We ran GGA-PBEsol on Bi2Ge2S7 (C2/m) and found that its electron effective mass m* is 0.30 m₀.
When Ca3HfTiO7 (I4mm) (at 16 GPa) is calculated with LAK, the electron effective mass m* is 0.68 m₀.